Relaxed structures from a DFT study of a Si vacancy near the interface of SiO2 on 4H-SiC(11-20)

They can include metastable forms and reference structures, such as a clean host or a free molecule. Learned potentials proposed many of the starting structures, and made any amorphous part.

A periodic cell (C80H4O57Si105, charge +1, net moment 1 μB), relaxed in r2SCAN:
246
Lattice="10.6618 0 0 0 10.0772 0 0.455 0.5969 26.1351" pbc="T T T"
C 8.105 2.124 0.524
Si 2.808 0.169 0.628
C 2.822 2.089 0.594
C 4.554 7.087 0.634
C 6.423 9.528 0.623
Si 8.125 0.221 0.716
Si 4.574 5.194 0.708
C 10.053 7.231 0.729
Si 6.349 7.632 0.658
Si 1.02 2.642 0.777
Si 6.333 2.734 0.775
C 0.94 4.538 0.782
C 6.342 4.606 0.819
Si 9.928 5.36 0.785
C 1.091 9.522 0.761
Si 1.179 7.677 0.883
Si 9.028 2.738 2.143
Si 0.134 0.179 2.233
Si 5.457 0.158 2.173
Si 3.705 2.678 2.192
C 3.694 4.562 2.238
C 7.275 7.116 2.221
Si 3.726 7.72 2.242
Si 9.053 7.779 2.231
C 3.683 9.624 2.2
C 9.021 9.666 2.233
C 5.47 2.046 2.267
C 0.126 2.063 2.273
C 9.035 4.63 2.272
Si 1.92 5.17 2.291
Si 7.256 5.232 2.313
C 1.989 7.041 2.369
C 8.146 2.095 3.731
C 6.369 9.623 3.738
Si 2.814 0.174 3.757
Si 8.14 0.202 3.768
C 2.808 2.067 3.752
Si 1.025 2.687 3.804
Si 6.364 2.689 3.793
C 1.03 4.569 3.825
C 6.362 4.58 3.823
Si 4.59 5.207 3.783
Si 9.922 5.22 3.81
C 4.621 7.107 3.773
C 9.925 7.122 3.785
Si 1.047 7.726 3.826
Si 6.39 7.739 3.768
C 1.04 9.616 3.775
Si 0.15 0.173 5.322
Si 5.481 0.173 5.3
C 0.147 2.064 5.342
C 5.482 2.067 5.334
Si 3.703 2.689 5.304
Si 9.034 2.699 5.303
C 3.705 4.58 5.325
C 9.035 4.586 5.341
Si 1.929 5.208 5.345
Si 7.259 5.214 5.346
C 7.266 7.111 5.318
Si 3.714 7.73 5.312
Si 9.038 7.739 5.323
C 3.704 9.619 5.306
C 9.029 9.631 5.314
C 1.936 7.104 5.355
Si 2.819 0.172 6.853
Si 8.148 0.177 6.858
C 2.82 2.067 6.854
C 8.15 2.071 6.856
Si 1.041 2.69 6.878
Si 6.372 2.692 6.874
C 1.044 4.578 6.885
C 6.375 4.582 6.888
Si 4.6 5.21 6.861
Si 9.93 5.213 6.87
C 4.602 7.106 6.851
C 9.931 7.11 6.866
Si 1.046 7.731 6.878
Si 6.377 7.733 6.852
C 1.04 9.62 6.871
C 6.37 9.622 6.854
C 0.156 2.067 8.431
C 5.489 2.071 8.426
Si 3.71 2.689 8.393
Si 9.041 2.691 8.4
C 3.717 4.578 8.404
C 9.047 4.58 8.408
Si 1.941 5.208 8.414
Si 7.273 5.213 8.418
C 1.939 7.106 8.415
C 7.269 7.11 8.395
Si 3.715 7.729 8.385
Si 9.045 7.732 8.401
C 3.707 9.618 8.402
C 9.037 9.619 8.407
Si 0.153 10.25 8.414
Si 5.485 10.254 8.401
C 2.827 2.06 9.935
C 8.152 2.054 9.945
Si 4.617 5.206 9.933
Si 9.946 5.21 9.936
C 4.611 7.101 9.915
C 9.944 7.105 9.943
Si 1.051 7.731 9.945
Si 6.385 7.737 9.923
Si 2.818 10.246 9.944
Si 8.15 10.239 9.949
Si 1.049 2.687 9.974
Si 6.382 2.695 9.97
C 1.058 4.574 9.962
C 6.396 4.583 9.98
C 1.038 9.622 9.969
C 6.366 9.628 9.955
C 7.301 7.116 11.449
Si 3.722 7.721 11.436
C 5.506 2.105 11.549
Si 3.716 2.678 11.463
Si 9.034 2.685 11.467
C 3.733 4.561 11.467
C 9.068 4.566 11.458
Si 1.965 5.203 11.484
Si 7.308 5.229 11.505
C 1.946 7.102 11.484
Si 9.072 7.709 11.487
C 3.705 9.608 11.497
C 9.034 9.613 11.511
Si 5.477 10.274 11.501
Si 10.806 10.252 11.514
C 10.813 2.074 11.552
C 4.665 7.048 12.907
Si 6.401 7.748 12.946
C 2.796 2.003 12.953
Si 9.975 5.055 13.036
Si 4.644 5.171 12.985
C 9.957 7 13.047
Si 1.063 7.708 13.024
C 6.336 9.64 13.038
Si 2.785 10.209 13.038
C 8.16 2.096 13.06
Si 1.088 2.691 13.1
Si 6.413 2.741 13.127
C 1.16 4.585 13.069
C 6.467 4.69 13.143
C 0.999 9.602 13.082
Si 8.123 10.247 13.05
Si 9.172 3.058 14.296
C 6.94 5.492 14.381
Si 3.888 7.665 14.411
Si 3.637 2.572 14.463
Si 2.115 5.281 14.54
C 7.232 6.996 14.468
C 2.099 7.175 14.533
Si 9.017 7.586 14.523
C 8.983 9.482 14.525
C 5.435 2.034 14.634
C 3.807 4.475 14.558
C 3.745 9.5 14.554
Si 5.494 10.198 14.646
Si 10.679 10.215 14.591
C 10.757 2.064 14.678
H 8.479 9.834 15.435
O 6.466 5.094 15.608
H 2.942 2.098 15.677
O 8.64 3.308 15.836
O 9.816 6.88 15.825
O 4.742 7.202 15.759
O 5.555 2.72 15.934
Si 5.066 4.31 15.939
O 1.263 5.027 15.898
Si 1.766 8.362 15.915
O 3.05 9.408 15.901
O 6.246 9.362 15.859
Si 6.3 7.706 15.968
O 0.557 9.419 15.951
O 0.392 2.527 16.061
Si 10.848 5.96 16.626
Si 9.848 3.275 16.934
O 1.252 7.236 17.298
O 4.516 4.684 17.399
O 6.961 7.336 17.406
O 10.124 4.826 17.512
O 9.458 2.448 18.236
Si 1.552 7.686 18.95
Si 7.083 8.032 18.876
O 3.092 8.113 18.888
O 8.462 8.892 18.922
Si 4.569 4.309 18.967
O 5.705 8.872 19.008
O 0.452 8.809 19.2
O 3.908 2.88 19.253
O 6.111 4.307 19.41
O 3.725 10.453 19.482
Si 4.251 8.969 19.683
Si 9.269 2.235 19.823
O 3.737 5.408 19.807
O 1.358 6.428 19.919
Si 9.707 9.25 19.905
O 7.196 7.048 20.136
O 9.713 0.74 20.156
Si 3.289 1.729 20.185
O 1.684 1.889 20.236
O 7.739 2.45 20.255
O 10.19 3.222 20.707
Si 6.842 3.698 20.724
Si 2.49 5.63 20.814
O 4.342 8.543 21.233
Si 0.992 2.899 21.296
O 1.835 4.278 21.341
O 9.669 8.556 21.348
O 7.716 4.868 21.389
Si 7.179 6.368 21.607
O 3.731 1.723 21.734
O 5.742 3.274 21.798
O 3.009 6.492 22.074
O 5.66 6.438 22.166
Si 4.351 7.368 22.357
Si 4.957 2.178 22.669
O 8.157 7.032 22.701
O 1.001 2.268 22.792
Si 8.989 8.41 22.808
O 5.878 0.907 22.98
O 7.966 9.6 23.141
O 4.359 7.979 23.845
Si 7.167 0.68 23.936
O 8.043 2.046 23.927
O 10.153 8.332 23.932
O 4.469 2.843 24.04
O 10.034 3.758 24.033
Si 0.85 3.121 24.168
O 2.209 4.02 24.334
O 7.593 4.579 24.434
Si 8.636 3.312 24.748
Si 3.622 3.662 25.128
Si 3.958 8.374 25.36
Si 10.312 8.996 25.398
O 6.466 10.482 25.394
O 4.326 5.086 25.518
Si 7.778 5.801 25.514
O 7.464 7.425 25.462
O 0.976 9.97 25.532
O 3.872 10.01 25.481
O 9.153 10.126 25.523
O 0.754 2.458 25.646
H 6.012 2.896 25.745
O 9.389 5.645 25.681
O 2.477 7.753 25.694
H 1.922 5.531 26.047

A periodic cell (C80H4O57Si105, charge -1, net moment 1 μB), relaxed in r2SCAN:
246
Lattice="10.6618 0 0 0 10.0772 0 0.455 0.5969 26.1351" pbc="T T T"
C 8.092 2.113 0.509
Si 2.796 0.16 0.632
C 2.812 2.079 0.576
C 6.404 9.519 0.602
Si 8.105 0.212 0.709
Si 4.562 5.186 0.717
C 4.541 7.076 0.669
C 10.043 7.223 0.745
Si 6.331 7.623 0.661
Si 1.006 2.63 0.751
Si 6.318 2.723 0.756
C 0.921 4.528 0.767
C 6.328 4.595 0.802
Si 9.911 5.352 0.777
C 1.083 9.516 0.771
Si 1.166 7.67 0.902
Si 9.008 2.725 2.128
Si 5.437 0.145 2.155
Si 0.113 0.168 2.228
C 5.449 2.033 2.24
C 0.106 2.051 2.245
Si 3.684 2.663 2.18
C 3.673 4.546 2.231
C 7.259 7.103 2.212
Si 9.034 7.766 2.234
C 3.666 9.611 2.196
C 9.001 9.654 2.219
C 9.015 4.616 2.254
Si 1.9 5.154 2.283
Si 7.237 5.218 2.299
Si 3.709 7.706 2.258
C 1.974 7.024 2.374
Si 2.788 0.157 3.75
C 2.78 2.049 3.73
C 8.12 2.078 3.704
C 6.345 9.606 3.711
Si 8.115 0.185 3.752
Si 0.999 2.67 3.786
Si 6.337 2.672 3.771
C 1.004 4.55 3.807
C 6.337 4.562 3.799
Si 4.565 5.188 3.779
Si 9.897 5.202 3.799
C 4.601 7.088 3.773
C 9.903 7.104 3.775
Si 1.024 7.708 3.826
Si 6.368 7.722 3.759
C 1.015 9.599 3.759
Si 0.12 0.153 5.307
Si 5.451 0.152 5.277
C 0.115 2.043 5.312
C 5.449 2.044 5.293
Si 3.67 2.667 5.291
Si 9.003 2.678 5.283
C 3.674 4.557 5.308
C 9.005 4.565 5.315
Si 1.899 5.186 5.336
Si 7.229 5.192 5.329
C 1.909 7.082 5.341
C 7.241 7.088 5.293
Si 3.686 7.708 5.31
Si 9.011 7.718 5.312
C 3.675 9.598 5.286
C 9.001 9.609 5.283
C 2.781 2.042 6.829
C 8.112 2.046 6.815
Si 6.333 2.665 6.839
C 4.571 7.08 6.833
C 9.901 7.085 6.84
Si 6.345 7.707 6.83
C 1.008 9.595 6.839
C 6.338 9.595 6.813
Si 2.785 10.225 6.839
Si 8.114 10.229 6.828
Si 1.004 2.665 6.86
C 1.008 4.554 6.86
C 6.339 4.554 6.851
Si 4.564 5.184 6.853
Si 9.896 5.189 6.854
Si 1.015 7.706 6.868
C 7.235 7.075 8.35
C 5.443 2.037 8.359
C 10.776 2.04 8.395
Si 3.667 2.658 8.386
Si 8.999 2.665 8.373
C 3.673 4.547 8.381
C 9.006 4.553 8.374
Si 1.9 5.181 8.402
Si 7.229 5.181 8.393
C 1.903 7.077 8.39
Si 3.677 7.701 8.375
Si 9.011 7.703 8.381
C 3.67 9.59 8.372
C 9.002 9.591 8.353
Si 5.446 10.222 8.369
Si 10.778 10.223 8.387
C 2.771 2.031 9.919
C 8.107 2.034 9.894
Si 6.325 2.652 9.914
C 1.016 4.547 9.931
C 6.336 4.542 9.923
Si 4.564 5.171 9.928
Si 9.901 5.18 9.914
C 4.566 7.069 9.889
C 9.909 7.072 9.907
Si 1.016 7.699 9.934
Si 6.346 7.697 9.883
C 1.003 9.59 9.918
C 6.331 9.584 9.895
Si 2.779 10.216 9.929
Si 8.109 10.216 9.893
Si 1.002 2.659 9.957
C 5.428 2.025 11.412
Si 8.989 2.652 11.448
C 9.007 4.543 11.421
C 7.258 7.064 11.377
Si 3.681 7.689 11.432
C 9.003 9.58 11.403
C 10.771 2.048 11.512
Si 3.659 2.633 11.481
C 3.683 4.523 11.464
Si 1.898 5.174 11.485
Si 7.237 5.166 11.464
C 1.901 7.07 11.466
Si 9.026 7.697 11.455
C 3.662 9.577 11.465
Si 5.428 10.223 11.451
Si 10.776 10.228 11.466
C 8.053 1.981 12.927
C 4.654 7.001 12.879
Si 6.367 7.714 12.863
Si 8.063 10.191 12.912
C 2.766 2.037 13.031
Si 6.278 2.579 13.03
C 6.418 4.488 13.045
C 1 4.585 13.031
Si 4.61 5.123 12.989
Si 9.84 5.204 12.969
C 9.872 7.095 13.036
Si 1.008 7.71 13.021
C 1.005 9.59 12.994
C 6.302 9.567 12.97
Si 2.785 10.216 13.042
Si 1.018 2.687 13.095
O 7.298 7.199 14.112
C 7.222 4.654 14.322
Si 8.877 2.63 14.418
C 8.767 4.511 14.401
Si 3.845 7.593 14.395
C 8.968 9.565 14.379
C 5.415 1.957 14.469
C 2.024 7.17 14.526
C 3.749 9.43 14.527
Si 10.679 10.176 14.467
C 10.665 1.993 14.581
Si 3.75 2.631 14.581
C 3.687 4.558 14.582
Si 1.888 5.299 14.561
Si 8.823 7.715 14.593
Si 5.447 10.256 14.576
H 8.519 10.083 15.229
O 6.516 4.946 15.478
O 0.761 4.983 15.709
O 4.662 6.895 15.675
H 2.969 2.189 15.763
Si 9.798 5.205 15.834
Si 4.906 5.265 15.808
O 9.518 6.801 15.815
O 0.528 9.416 15.831
Si 1.76 8.37 15.947
O 3.068 9.392 15.851
O 6.107 9.538 15.945
O 8.398 2.211 15.961
O 0.288 2.342 16.006
Si 7.162 8.384 16.365
Si 9.621 2.709 16.924
O 9.476 4.327 17.176
O 4.631 4.826 17.344
O 1.641 7.618 17.375
O 6.809 7.642 17.784
O 9.639 2.007 18.357
Si 4.664 4.367 18.878
Si 1.783 7.852 18.956
O 4.086 2.875 19.096
O 8.633 9.029 19.124
O 3.375 8.101 19.215
Si 7.174 8.31 19.207
O 6.192 4.378 19.394
O 0.691 8.978 19.408
O 5.924 9.309 19.453
O 3.648 10.497 19.623
O 3.783 5.323 19.833
Si 9.354 2.15 19.933
O 1.462 6.535 19.851
Si 4.392 9.129 19.939
Si 3.351 1.886 20.126
O 1.764 2.154 20.148
Si 9.92 9.297 20.094
O 7.805 2.478 20.222
O 7.253 7.25 20.392
O 9.816 0.752 20.579
O 10.205 3.302 20.68
Si 6.934 3.75 20.683
Si 2.531 5.73 20.767
Si 1.024 3.057 21.262
O 1.78 4.467 21.41
O 7.804 4.921 21.361
O 9.778 8.438 21.447
O 4.515 8.7 21.494
O 3.779 1.951 21.685
Si 7.232 6.374 21.734
O 5.891 3.332 21.822
O 3.085 6.586 22.026
O 5.705 6.398 22.272
Si 4.428 7.388 22.429
Si 5.026 2.267 22.642
O 1.032 2.342 22.732
O 8.209 6.973 22.869
Si 9.027 8.366 22.866
O 5.891 0.949 22.953
O 7.978 9.563 23.137
Si 7.172 0.664 23.905
O 8.071 2.019 23.918
O 4.516 2.892 24.029
O 10.032 3.762 24.027
O 4.41 7.895 23.951
O 10.186 8.313 23.99
Si 0.86 3.139 24.132
O 2.22 4.032 24.331
O 7.587 4.556 24.427
Si 8.639 3.296 24.738
Si 3.629 3.667 25.117
Si 3.952 8.355 25.409
Si 10.312 8.995 25.433
O 6.462 10.469 25.364
O 4.312 5.094 25.525
Si 7.762 5.795 25.495
O 7.435 7.418 25.465
O 0.973 9.967 25.545
O 3.863 9.993 25.492
O 9.148 10.117 25.526
O 0.76 2.451 25.604
H 6.007 2.884 25.723
O 9.373 5.655 25.667
O 2.461 7.746 25.714
H 1.904 5.526 26.034

A periodic cell (C80H4O57Si105), relaxed in r2SCAN:
246
Lattice="10.6618 0 0 0 10.0772 0 0.455 0.5969 26.1351" pbc="T T T"
C 8.102 2.122 0.525
Si 2.804 0.166 0.63
C 2.818 2.087 0.594
C 4.549 7.085 0.633
C 6.419 9.526 0.626
Si 8.121 0.219 0.72
Si 4.57 5.192 0.711
C 10.048 7.23 0.729
Si 6.346 7.63 0.661
Si 1.015 2.641 0.779
Si 6.328 2.732 0.777
C 0.935 4.537 0.785
C 6.338 4.605 0.819
Si 9.924 5.358 0.789
C 1.087 9.521 0.763
Si 1.175 7.675 0.886
Si 9.023 2.737 2.148
Si 0.13 0.177 2.237
Si 5.453 0.156 2.177
Si 3.699 2.677 2.195
C 3.689 4.561 2.238
C 7.271 7.115 2.221
Si 3.722 7.719 2.245
Si 9.049 7.778 2.236
C 3.679 9.623 2.2
C 9.017 9.666 2.235
C 5.465 2.045 2.266
C 0.122 2.062 2.272
C 9.031 4.629 2.273
Si 1.915 5.169 2.296
Si 7.251 5.231 2.316
C 1.984 7.04 2.369
C 8.141 2.094 3.732
C 6.364 9.623 3.738
Si 2.809 0.173 3.762
Si 8.136 0.201 3.774
C 2.802 2.066 3.751
Si 1.02 2.686 3.809
Si 6.358 2.688 3.797
C 1.024 4.568 3.827
C 6.356 4.579 3.822
Si 4.584 5.206 3.787
Si 9.916 5.219 3.817
C 4.616 7.106 3.772
C 9.921 7.122 3.786
Si 1.043 7.725 3.831
Si 6.385 7.738 3.773
C 1.035 9.615 3.775
Si 0.145 0.173 5.329
Si 5.476 0.173 5.306
C 0.141 2.064 5.342
C 5.476 2.066 5.332
Si 3.696 2.689 5.309
Si 9.028 2.699 5.31
C 3.698 4.579 5.324
C 9.029 4.586 5.343
C 7.261 7.111 5.316
Si 3.709 7.729 5.317
Si 9.034 7.739 5.329
C 3.699 9.619 5.306
C 9.024 9.63 5.315
Si 1.923 5.207 5.353
Si 7.252 5.213 5.351
C 1.93 7.104 5.355
C 4.596 7.106 6.85
Si 2.814 0.172 6.86
Si 8.143 0.177 6.866
C 2.813 2.067 6.853
C 8.144 2.071 6.856
Si 1.034 2.69 6.886
Si 6.366 2.692 6.879
C 1.036 4.578 6.887
C 6.368 4.582 6.884
Si 4.592 5.21 6.867
Si 9.922 5.212 6.881
C 9.925 7.11 6.866
Si 1.041 7.731 6.885
Si 6.372 7.733 6.858
C 1.035 9.62 6.871
C 6.365 9.622 6.852
C 0.15 2.068 8.433
C 5.482 2.071 8.422
Si 3.703 2.69 8.4
Si 9.034 2.692 8.412
C 3.706 4.578 8.402
C 9.039 4.582 8.414
Si 1.93 5.208 8.426
Si 7.263 5.213 8.423
C 1.933 7.106 8.415
C 7.264 7.11 8.392
Si 3.71 7.729 8.392
Si 9.04 7.731 8.41
C 3.702 9.618 8.402
C 9.032 9.619 8.408
Si 0.147 10.251 8.423
Si 5.48 10.254 8.407
C 2.82 2.061 9.935
C 8.148 2.057 9.948
Si 4.606 5.204 9.94
C 4.605 7.102 9.913
C 9.94 7.107 9.943
Si 6.381 7.735 9.93
Si 1.042 2.69 9.986
Si 6.376 2.697 9.974
C 1.046 4.577 9.966
C 6.382 4.583 9.966
Si 9.934 5.21 9.957
Si 1.046 7.731 9.953
C 1.034 9.623 9.969
C 6.362 9.627 9.952
Si 2.813 10.248 9.952
Si 8.147 10.242 9.958
C 7.297 7.112 11.441
Si 3.719 7.722 11.441
C 5.498 2.104 11.54
Si 3.709 2.684 11.47
Si 9.033 2.693 11.486
C 3.715 4.564 11.463
C 9.053 4.567 11.468
Si 1.95 5.204 11.501
Si 7.293 5.22 11.505
C 1.942 7.104 11.482
Si 9.068 7.705 11.499
C 3.701 9.611 11.496
C 9.031 9.614 11.51
Si 5.475 10.276 11.505
Si 10.803 10.255 11.524
C 10.813 2.076 11.555
C 4.664 7.049 12.9
C 2.793 2.012 12.959
Si 4.651 5.17 12.982
C 9.957 7.006 13.046
Si 1.054 7.706 13.025
Si 6.404 7.738 12.953
C 6.337 9.638 13.031
Si 2.785 10.217 13.043
C 8.159 2.094 13.057
Si 1.076 2.707 13.117
Si 6.416 2.755 13.113
C 1.147 4.602 13.083
C 6.455 4.685 13.111
Si 9.904 5.034 13.098
C 1.002 9.603 13.084
Si 8.121 10.253 13.055
Si 9.187 3.066 14.284
C 7.162 5.43 14.326
C 7.25 7 14.441
Si 3.893 7.662 14.406
Si 3.649 2.585 14.469
Si 2.127 5.279 14.535
C 2.102 7.175 14.529
Si 9.011 7.598 14.516
C 8.992 9.495 14.526
C 5.444 2.032 14.624
C 3.823 4.482 14.561
C 3.751 9.499 14.552
Si 5.503 10.193 14.643
Si 10.686 10.219 14.599
C 10.77 2.044 14.691
H 8.483 9.849 15.432
O 6.542 5.094 15.594
H 2.953 2.105 15.681
O 8.651 3.269 15.838
O 9.825 6.896 15.824
O 4.739 7.191 15.755
O 5.576 2.725 15.919
Si 5.145 4.338 15.902
O 1.274 5.029 15.9
Si 6.312 7.671 15.928
Si 1.771 8.361 15.902
O 6.248 9.342 15.852
O 3.052 9.41 15.9
O 0.559 9.41 15.959
O 0.41 2.519 16.074
Si 10.845 5.956 16.609
Si 9.855 3.267 16.923
O 1.26 7.231 17.299
O 4.576 4.691 17.377
O 6.962 7.331 17.392
O 10.125 4.823 17.503
O 9.466 2.456 18.243
Si 4.595 4.311 18.933
Si 1.556 7.677 18.933
Si 7.09 8.024 18.85
O 3.096 8.113 18.898
O 8.466 8.893 18.918
O 5.716 8.864 19.017
O 3.917 2.889 19.233
O 0.46 8.802 19.207
O 6.125 4.296 19.423
O 3.746 10.458 19.471
Si 4.259 8.969 19.677
Si 9.282 2.235 19.821
O 3.757 5.407 19.784
O 1.37 6.42 19.911
Si 9.713 9.25 19.896
O 7.214 7.042 20.12
O 9.725 0.739 20.156
Si 3.305 1.737 20.163
O 1.699 1.884 20.231
O 7.756 2.446 20.279
O 10.205 3.219 20.712
Si 6.857 3.696 20.733
Si 2.51 5.626 20.789
O 4.342 8.558 21.236
Si 1.01 2.898 21.288
O 1.861 4.273 21.329
O 9.67 8.564 21.346
O 7.728 4.871 21.393
Si 7.19 6.373 21.591
O 3.748 1.735 21.714
O 5.767 3.28 21.823
O 3.025 6.486 22.056
O 5.672 6.452 22.155
Si 4.357 7.373 22.347
Si 4.961 2.181 22.667
O 8.16 7.036 22.695
O 1.016 2.274 22.79
Si 8.989 8.414 22.802
O 5.873 0.905 22.987
O 7.965 9.6 23.144
O 4.354 7.972 23.842
Si 7.163 0.678 23.939
O 8.04 2.044 23.932
O 10.151 8.334 23.932
O 4.455 2.836 24.038
O 10.031 3.753 24.031
Si 0.851 3.123 24.165
O 2.205 4.029 24.338
O 7.593 4.577 24.435
Si 8.634 3.31 24.751
Si 3.618 3.661 25.129
Si 3.954 8.371 25.358
Si 10.307 8.995 25.4
O 6.462 10.48 25.397
O 4.325 5.084 25.518
Si 7.775 5.799 25.516
O 7.461 7.423 25.463
O 0.971 9.969 25.532
O 3.866 10.007 25.48
O 9.148 10.125 25.526
O 0.754 2.458 25.643
H 6.01 2.897 25.744
O 9.386 5.643 25.682
O 2.472 7.752 25.694
H 1.917 5.53 26.049

A periodic cell (C80H4O57Si105), relaxed in r2SCAN:
246
Lattice="10.6618 0 0 0 10.0772 0 0.455 0.5969 26.1351" pbc="T T T"
C 8.092 2.114 0.509
Si 2.796 0.162 0.629
C 2.811 2.081 0.576
C 6.404 9.52 0.601
Si 8.104 0.213 0.706
Si 1.005 2.631 0.75
Si 4.561 5.187 0.714
C 4.541 7.076 0.668
C 10.042 7.225 0.746
Si 6.33 7.624 0.659
Si 6.317 2.724 0.754
C 0.921 4.53 0.767
C 6.327 4.595 0.802
Si 9.911 5.354 0.774
C 1.083 9.518 0.772
Si 1.166 7.671 0.9
Si 9.008 2.727 2.124
Si 5.436 0.147 2.153
Si 0.113 0.17 2.226
C 5.449 2.034 2.242
C 0.106 2.053 2.246
Si 3.684 2.665 2.178
C 3.673 4.547 2.232
C 7.258 7.104 2.213
Si 9.033 7.768 2.232
C 3.666 9.613 2.197
C 9.001 9.655 2.22
C 9.015 4.617 2.254
Si 1.9 5.156 2.28
Si 7.237 5.22 2.297
Si 3.708 7.708 2.255
C 1.974 7.025 2.375
Si 2.788 0.159 3.746
Si 8.114 0.187 3.748
C 2.78 2.051 3.732
C 8.12 2.08 3.705
C 6.345 9.608 3.713
Si 0.999 2.672 3.783
Si 6.337 2.674 3.768
C 1.003 4.553 3.808
C 6.336 4.563 3.801
Si 4.565 5.19 3.776
Si 9.897 5.204 3.795
C 4.6 7.09 3.774
C 9.903 7.106 3.777
Si 1.022 7.711 3.822
Si 6.367 7.724 3.756
C 1.014 9.601 3.76
Si 0.12 0.155 5.303
Si 5.45 0.154 5.274
C 0.115 2.046 5.314
C 5.449 2.047 5.296
Si 3.67 2.67 5.288
Si 9.003 2.68 5.278
C 3.673 4.559 5.31
C 9.004 4.567 5.316
Si 1.899 5.189 5.331
Si 7.228 5.195 5.325
C 1.908 7.085 5.343
C 7.24 7.091 5.295
Si 3.685 7.711 5.305
Si 9.01 7.721 5.308
C 3.675 9.6 5.288
C 9 9.611 5.285
C 2.781 2.045 6.832
C 8.112 2.048 6.818
Si 6.333 2.668 6.836
Si 4.563 5.187 6.849
Si 9.895 5.192 6.848
C 4.569 7.083 6.835
C 9.9 7.087 6.842
Si 6.344 7.71 6.825
C 1.007 9.598 6.841
C 6.337 9.598 6.817
Si 2.784 10.228 6.835
Si 8.114 10.232 6.824
Si 1.004 2.668 6.856
C 1.008 4.556 6.861
C 6.337 4.557 6.855
Si 1.013 7.709 6.864
C 5.443 2.041 8.365
C 10.776 2.043 8.398
Si 3.666 2.66 8.382
Si 9 2.666 8.367
C 3.673 4.55 8.385
C 9.005 4.555 8.375
Si 1.9 5.184 8.396
Si 7.228 5.187 8.386
C 1.902 7.08 8.393
C 7.234 7.08 8.352
Si 3.675 7.704 8.369
Si 9.01 7.706 8.377
C 3.669 9.593 8.375
C 9.002 9.593 8.356
Si 5.445 10.225 8.364
Si 10.779 10.226 8.382
C 2.772 2.033 9.924
C 8.107 2.035 9.896
Si 6.326 2.656 9.908
C 1.016 4.549 9.932
C 6.334 4.546 9.931
Si 4.559 5.176 9.924
Si 9.905 5.183 9.901
C 4.563 7.073 9.892
C 9.908 7.074 9.912
Si 1.015 7.703 9.929
Si 6.342 7.701 9.876
C 1.003 9.594 9.921
C 6.329 9.59 9.902
Si 2.778 10.219 9.925
Si 8.109 10.216 9.888
Si 1.001 2.661 9.951
C 5.43 2.043 11.425
Si 8.992 2.651 11.436
C 9.01 4.542 11.415
Si 7.255 5.172 11.442
C 7.255 7.063 11.377
Si 3.678 7.693 11.426
C 9.002 9.58 11.407
C 10.77 2.049 11.516
Si 3.65 2.636 11.48
C 3.677 4.526 11.47
Si 1.89 5.182 11.479
C 1.898 7.076 11.471
Si 9.028 7.697 11.454
C 3.663 9.583 11.47
Si 5.429 10.223 11.453
Si 10.778 10.228 11.463
C 8.049 1.984 12.927
Si 9.837 5.207 12.949
C 4.653 6.999 12.881
Si 6.366 7.713 12.858
Si 8.065 10.186 12.907
C 2.763 2.038 13.039
Si 6.276 2.548 13.033
C 0.99 4.589 13.031
Si 4.579 5.129 12.995
Si 1.008 7.713 13.025
C 1.003 9.595 12.999
C 6.303 9.567 12.981
Si 2.784 10.216 13.042
Si 1.016 2.692 13.091
C 6.43 4.526 13.068
C 9.869 7.093 13.051
O 7.3 7.16 14.098
C 7.2 4.747 14.31
Si 8.87 2.611 14.418
C 8.711 4.539 14.399
Si 3.843 7.597 14.396
C 8.964 9.573 14.381
C 5.418 1.97 14.484
C 2.025 7.173 14.536
C 3.752 9.434 14.533
Si 10.676 10.182 14.466
C 10.656 2.016 14.588
Si 3.738 2.622 14.587
C 3.668 4.552 14.587
Si 1.863 5.306 14.562
Si 8.809 7.725 14.608
Si 5.45 10.259 14.588
H 8.512 10.092 15.23
O 6.539 4.93 15.434
O 0.722 4.983 15.693
O 4.686 6.885 15.668
H 2.969 2.18 15.774
Si 4.857 5.26 15.816
O 9.495 6.802 15.829
O 0.532 9.432 15.829
Si 9.771 5.212 15.863
O 3.075 9.39 15.856
O 8.39 2.225 15.958
O 0.279 2.344 16.013
Si 1.76 8.378 15.96
O 6.113 9.553 15.958
Si 7.165 8.395 16.373
Si 9.614 2.698 16.944
O 9.453 4.317 17.183
O 4.679 4.788 17.335
O 1.636 7.617 17.376
O 6.848 7.633 17.776
O 9.623 1.991 18.365
Si 4.681 4.357 18.894
Si 1.79 7.85 18.964
O 4.063 2.888 19.108
O 8.649 9.019 19.123
O 3.381 8.107 19.198
Si 7.197 8.291 19.218
O 6.212 4.352 19.39
O 0.7 8.975 19.412
O 5.939 9.278 19.447
O 3.692 10.501 19.596
O 3.812 5.358 19.805
O 1.475 6.526 19.844
Si 4.404 9.122 19.935
Si 9.358 2.139 19.953
Si 3.351 1.869 20.132
O 1.76 2.107 20.149
Si 9.931 9.287 20.106
O 7.811 2.461 20.244
O 7.278 7.216 20.383
O 9.826 0.742 20.588
O 10.222 3.298 20.668
Si 6.938 3.733 20.7
Si 2.552 5.723 20.756
Si 1.039 3.039 21.256
O 1.826 4.435 21.37
O 7.805 4.902 21.378
O 9.783 8.423 21.45
O 4.513 8.696 21.489
O 3.772 1.925 21.69
Si 7.24 6.361 21.743
O 5.868 3.323 21.812
O 3.094 6.574 22.02
O 5.71 6.399 22.265
Si 4.431 7.385 22.429
Si 5.018 2.253 22.647
O 1.034 2.343 22.731
O 8.215 6.967 22.873
Si 9.032 8.361 22.872
O 5.894 0.942 22.951
O 7.982 9.559 23.134
Si 7.176 0.66 23.905
O 8.071 2.018 23.915
O 4.41 7.894 23.949
O 4.51 2.885 24.03
O 10.031 3.761 24.023
O 10.192 8.31 23.992
Si 0.859 3.14 24.132
O 2.218 4.034 24.329
O 7.585 4.555 24.428
Si 8.639 3.295 24.735
Si 3.627 3.667 25.116
Si 3.951 8.355 25.407
Si 10.314 8.996 25.434
O 6.463 10.466 25.363
O 4.313 5.093 25.523
Si 7.762 5.795 25.494
O 7.436 7.418 25.465
O 0.974 9.969 25.547
O 3.864 9.993 25.491
O 9.147 10.117 25.524
O 0.759 2.453 25.604
H 6.003 2.881 25.725
O 9.373 5.653 25.667
O 2.461 7.746 25.714
H 1.904 5.526 26.034
